Calculated properties

Task: estimate the r2SCAN+rVV10 result for atomic F adsorbed on TiN(111), with a full layer of O in the places of the next N (surface coverage 1.08 /nm²) (remark: an idealized termination; a bond of the surface opens).
Answer: shortest F_ads–Ti_surf bond distance 1.75 angstrom

Q: What does rev-vdW-DF2 give for SiHF₃ on the Si/Ti-terminated C54 TiSi₂(131) surface (a < b < c setting) (remark: some starts fell apart, so it may be short-lived)?
A: The smallest bond length between F of the adsorbate and Ti of the surface is 1.96 angstrom, the minimum Si-Si bond length between adsorbate and surface is 2.44 angstrom, the smallest bond length between Si of the adsorbate and Ti of the surface is 3.02 angstrom, the maximum F-Si bond length within the adsorbate is 1.92 angstrom and the adsorbate Si–H bond length is 1.48 angstrom.